Simulation summary

formula & theory & volume added by the dopant [Å³] & energy left once the dopant is taken out [eV] & volume change left once the dopant is taken out, in size [Å³] \\
\hline
Al_Ge at the a-Ni0.50Ge0.50/Ge contact (sample 3, plane 1, site 4, neighbours: 2 Ni, 2 Ge) & r²SCAN & -0.932 & 0.00076 & 0.059 \\
Al for Si in plane 4 (site 1, with 4 Si as neighbours) at a contact of amorphous Mo0.33Si0.67 on Si, sample 1 & r²SCAN & 1.62 & 2e-05 & 0.028 \\